crystal, space group, system, method, remark, result
As substituting for one Sc atom at a depth of 0.2 Å in Al/Sc-terminated Al3Sc(111), -, optimized geometry has As off its nominal site, r2SCAN+rVV10 on rescaled rev-vdW-DF2 geometries, the same calculation in rev-vdW-DF2 missed its lab check on pure metals, "substitution energy (As taken from gaseous AsH3 minus 3/2 H2, Sc returned to solid Sc) 1.24 eV; segregation energy (from the like site 4.9 Å deep, negative if this site is favored) -1.44 eV"
a-Si4O5N2, -, "reaction Si-O + H2O → Si-OH + H-O of one molecule with one Si-O bond, one site picked for a low-lying TS, d(Si–O) = 1.64 Å, ∠Si–O–Si = 94°, attacked Si bound to 3 O + 1 N, leaving O to 2 Si", rev-vdW-DF2 on r2SCAN+rVV10 geometries, not checked against measurements; a learned potential made the glass, energy of the molecule beside the bond before it reacts (relative to the free gas and the empty glass) -0.51 eV
"H_i defect in amorphous In-Ga-Zn oxide, cation ratio In:Ga:Zn = 1:3:6", -, "N = 154 atoms, sample 5, E_F − E_CBM = 0, with respect to ½H2", r²SCAN, a learned potential made the glass; not checked against measurements; includes a lasting rearrangement of the glass, "formation energy at the most stable site (charge -1, as a hydroxyl beside two trapped electrons) 0.70 eV"
a-Zn2SiO4, -, "reaction Zn-O + H2O → Zn-OH + H-O of one molecule with one Zn-O bond, for cleavage of one typical Zn–O bond of length 2.07 Å, Zn center bound to 5 O, departing O bound to 1 Si and 3 Zn, angles at O of 96°, 117° and 121° to the bond", r2SCAN+rVV10, this method missed its lab check on reaction energies; a learned potential made the glass; other bonds change too; the search is unsure in glasses with a metal, "reaction energy (from the free gas and the empty glass, negative if favourable) 0.17 eV"
"wurtzite AlN alloyed with Ca and Si at 25% and 25% of the cation sites, respectively", -, "0 GPa, Al24Ca12Si12N48 quasirandom supercell, single configuration", GGA-PBEsol, the same calculation in r2SCAN+rVV10 missed its lab check, optical permittivity perpendicular to c 5.03; optical permittivity along c 5.11
"the aqueous conversion of [Cd(H2O2)(OH)2(H2O)3] (octahedral, singlet, ligand bound by 1 OH, protonated at O and coordinated O) to [Cd(HO2)(OH)(H2O)3] (square pyramidal, singlet, ligand bound by 1 O, protonated at O)", -, "balanced by liquid water; ligand, in any protonation state: peroxide", ωB97M-V/SMD//B3LYP-D4 with 12 explicit outer waters and a learned potential's vibrations, not checked against measurements; unsure by about 10 kJ/mol; a species often fell apart among outer waters, standard Gibbs energy change at 25 °C 14.0 kJ/mol
"La-Ta co-doped m-Hf0.5Zr0.5O2 (P21/c), 6.25 cat% La and 6.25 cat% Ta", -, "epitaxial constraint: polar phase (001), biaxial strain -2%, orientation of lowest energy for this phase, 1 SQS, Hf14Zr14La2Ta2O64", r2SCAN+rVV10, -, effective coordination number of La 6.5; mean bond length of La 2.329 Å; effective coordination number of Hf 6.5; mean bond length of Hf 2.109 Å; effective coordination number of Zr 6.6; mean bond length of Zr 2.123 Å
CCCCC_ads on rhodium (211), -, -, rev-vdW-DF2, this method missed its lab check, formation energy (against CH4(g) and H2(g)) 7.49 eV
"Ru (0001), bare", -, "reaction Hf(OtBu)4 → Hf(OtBu)3* + OtBu* (Hf(OtBu)4 = tetrakis(tert-butoxo)hafnium) at a full inhibitor layer of acetylacetone (enol) (bound by Hacac → C5H7O2* + ½ H2; 2.5 per nm²), A = 1.57 nm² per cell", r2SCAN+rVV10, "an unconfirmed saddle; the inhibitors move aside, over an unknown barrier", reacting Hf-O distance at the transition state 2.93 Å; reacting O-Ru distance at the transition state 2.94 Å
combined attack of HF(aq) and H3O⁺(aq) that cleaves the Si–N bond in silicon nitride modeled as the cluster Si(NHSiH3)2(NH2)-NHSiH3, -, "3 additional explicit water molecules, 1 M preassociated etchant, associative pathway", ωB97M-V/SMD//B3LYP-D4, "this method missed its lab check; probably overstates the barrier, as another protonated group would leave first; ωB97M-V's Si-N barriers are far below those from measured etch rates", "Gibbs energy barrier at 25 °C (largest rise from the reactants or any minimum reached first) 31.0 kJ/mol; log10 of the Eyring rate per bond in s⁻¹ (25 °C, 1 mol/L of preassociated etchant) 7.4"
MeC(NMe)2 adsorbed on the Co/Si-terminated CoSi(100) surface, -, "1.56 nm² cell, Me-amd: N,N'-dimethylacetamidinate", rev-vdW-DF2, "at best metastable in rev-vdW-DF2; a forced packing, past saturation", work function (4.5 per nm²) 2.64 eV; mean Bader charge per adsorbate (4.5 per nm²) -0.73 e
CdS, #186, "I1-type BSF on (0001), 2% biaxial tensile strain in the plane", HSE06 on r2SCAN geometries, -, step in an electron's potential energy across the fault (going towards the cation face) -0.066 eV
"ZrO2(-111) (monoclinic, hydroxylated, bridging OH at 4.5 nm⁻²)", -, "surface Zr atom (bonded to 7 O; 1.6 Å below the adsorbate-free surface's top heavy atom) beside reacted HCOOH (split into CHO2 (on Zr) and H (on O)), surface coverage 0.75 nm⁻²", r2SCAN ΔSCF on r2SCAN+rVV10 geometries, "its lab check passed, but had no case like this; its calibration, in a metal, may not carry over; other products may be lower; less sure for a transition metal in a compound", "core-level Zr 3d5/2 binding energy (from the vacuum level of the adsorbate-free surface, calibrated to one measured line) 185.88 eV"
"isolated Mn atom on suspended defect-free single-layer h-BN, strained 4% biaxially in tension", -, "adsorption site, 72-atom periodic sheet", r2SCAN+rVV10, -, highest filled level relative to the vacuum (on the atom's side) -4.44 eV; lowest empty level relative to the vacuum (on the atom's side) -2.68 eV
hexagonal La2O3, P-3m1, "interstitial H, charge 0, spin 1/2, about D3d symmetry, nucleus: O with 6 La at 2.72 to 2.74 Å and 1 H at 3.05 Å, 3.05 Å from the atom with the most spin, mean of 2 alike", PBEsol on HSE06 geometries, this charge is never the stable one, isotropic ¹⁷O hyperfine coupling a -0.97 MHz; axial ¹⁷O hyperfine coupling b (A∥ = a + 2b) -1.88 MHz; quadrupole coupling eQVzz/h of ¹⁷O 0.41 MHz; net spin on the atom (in its Voronoi cell) 0.012 electrons
PPd5Zn, #123, at the r2SCAN equilibrium geometry, GGA-PBEsol, -, ballistic conductance per area (across the (001) plane) 0.562 ×10¹⁵ S/m²; ballistic conductance per area (across the (100) plane) 0.437 ×10¹⁵ S/m²; ballistic conductance per area (across the (110) plane) 0.478 ×10¹⁵ S/m²; ballistic conductance per area (across the (101) plane) 0.502 ×10¹⁵ S/m²; ballistic conductance per area (across the (111) plane) 0.501 ×10¹⁵ S/m²